Simulation summary

## HfLa₃P₅ in P6₃/mcm, #193
DFT (r2SCAN) results
σ_abs/V for a small spherical nanoparticle in water at λ = 400–700 nm: 11 μm²/μm³
σ_abs/V for a small spherical nanoparticle in water at λ = 700–1350 nm: 5.3 μm²/μm³

## Ti₄C₃ in C2/m, #12
DFT (r2SCAN) results
σ_abs/V for a small spherical nanoparticle in water at λ = 400–700 nm: 14 μm²/μm³
σ_abs/V for a small spherical nanoparticle in water at λ = 700–1350 nm: 5.8 μm²/μm³

## AlZn₄Sc in C2/m, #12
DFT (r2SCAN) results
σ_abs/V for a small spherical nanoparticle in water at λ = 400–700 nm: 12 μm²/μm³
σ_abs/V for a small spherical nanoparticle in water at λ = 700–1350 nm: 4.3 μm²/μm³

## Hf₄GeC₂ in Cmcm, #63
DFT (r2SCAN) results
σ_abs/V for a small spherical nanoparticle in water at λ = 400–700 nm: 13 μm²/μm³
σ_abs/V for a small spherical nanoparticle in water at λ = 700–1350 nm: 6.7 μm²/μm³

## Pd₂EuP₂ in I4/mmm, #139
DFT (r2SCAN) results
σ_abs/V for a small spherical nanoparticle in water at λ = 400–700 nm: 19 μm²/μm³
σ_abs/V for a small spherical nanoparticle in water at λ = 700–1350 nm: 10 μm²/μm³

## La4Ni3Ge in Pmm2
DFT (r2SCAN) results
σ_abs/V for a small spherical nanoparticle in water at λ = 400–700 nm: 15 μm²/μm³
σ_abs/V for a small spherical nanoparticle in water at λ = 700–1350 nm: 5.6 μm²/μm³

## omega-Zr in P6/mmm
DFT (r2SCAN) results
σ_abs/V for a small spherical nanoparticle in water at λ = 400–700 nm: 11 μm²/μm³
σ_abs/V for a small spherical nanoparticle in water at λ = 700–1350 nm: 4.5 μm²/μm³

## Bi₈AuPt₂ in C2/m, #12
r2SCAN+rVV10 results
σ_abs/V for a small spherical nanoparticle in water at λ = 400–700 nm: 13 μm²/μm³
σ_abs/V for a small spherical nanoparticle in water at λ = 700–1350 nm: 2.7 μm²/μm³

## SrLaPdAu in Amm2
DFT (r2SCAN) results
σ_abs/V for a small spherical nanoparticle in water at λ = 400–700 nm: 24 μm²/μm³
σ_abs/V for a small spherical nanoparticle in water at λ = 700–1350 nm: 9.5 μm²/μm³

## ZnAuAgZr in F4̄3m, #216
DFT (r2SCAN) results
σ_abs/V for a small spherical nanoparticle in water at λ = 400–700 nm: 16 μm²/μm³
σ_abs/V for a small spherical nanoparticle in water at λ = 700–1350 nm: 5.7 μm²/μm³

## GaIn₄Mg₃ in I4/mmm, #139
DFT (r2SCAN) results
σ_abs/V for a small spherical nanoparticle in water at λ = 400–700 nm: 4.5 μm²/μm³
σ_abs/V for a small spherical nanoparticle in water at λ = 700–1350 nm: 1.2 μm²/μm³

## HgAgLi₃ in C2/c, #15
DFT (r2SCAN) results
σ_abs/V for a small spherical nanoparticle in water at λ = 400–700 nm: 25 μm²/μm³
σ_abs/V for a small spherical nanoparticle in water at λ = 700–1350 nm: 2.6 μm²/μm³